Computed values

At the r²SCAN level, the (0001) facet of Ti2W2N5 (P-3m1) shows a vacuum work function of 7.14 eV. At the r²SCAN level, the (310) facet of CrNb4S4 (I4/m) shows a vacuum work function of 3.77 eV. According to r²SCAN, the (116) facet of La2AcNi6B6C3 (I4/mmm) (NSP calculation) has a vacuum work function of 3.28 eV. According to r²SCAN, the (041) facet of CaNiZn2 (Cmcm) (NSP calculation) has a vacuum work function of 3.48 eV.